First-principles data

Within DLPNO-CCSD(T)/CBS//B3LYP-D4 plus ωB97M-V/SMD solvation, F⁻-induced Ge–Sn bond scission in the GeSn model cluster GeH$_{3}$-SnH$_{3}$ in water (direct mechanism with no adduct intermediate, 3 additional explicit waters, etchant concentration 1 mol/L) (remark: this method missed its lab check) is found to have a free energy of the pre-reaction complex with respect to the isolated reactants at 25 °C of 35.0 kJ mol⁻¹, a Gibbs energy of the first transition state relative to the separated reactants (Ge-F forms, Ge-O forms and Ge-Sn breaks, 25 °C) of 124.7 kJ/mol, a ΔG(INT) relative to isolated reactants (bond cleaved, new group on central atom, T = 25 °C) of 116.9 kJ mol⁻¹, a ΔG‡(TS2, H transfer) measured from the separated reactants at 25 °C of 161.1 kJ mol⁻¹ and a ΔG of the product complex vs. separated reactants (25 °C) of 93.7 kJ mol⁻¹.
Within hybrid DFT (HSE06), interstitial O in a stack of amorphous HfO2 between Pt(111) electrodes (1.9 Å from the electrode's outer plane at interface 2, 9.9×10¹³ per cm²) (remark: one site in one model; includes a wider rearrangement of the stack; run without spin; only its sign was checked against measurements) is found to have an electron barrier shift (positive for an increase in effective work function) of 0.55 eV.